Simulation summary

- Yb5Au3 (I4/mcm), neutral Au-on-Yb antisite (4-fold site), 32-atom cell: HSE06 (remark: doubtful) DOS within ~0.4 eV of EF 0.457 states/eV per atom
- V4AgTe8 (I-4m2), neutral V interstitial, 26-atom cell, from the pure elements: HSE06 (remark: doubtful: it includes the strain energy of another functional's geometry) E_f -1.65 eV
- wurtzite-stannite ZnCu2GeS4 (Pmn21, orthorhombic), Bi substituting for S (BiS) (site 1 of 3), 1 of 16 replaced: PBEsol substitution energy E_sub 2.56 eV
- ZnBeTe2 (P3m1, trigonal): HSE12s electron effective mass 0.36 m_0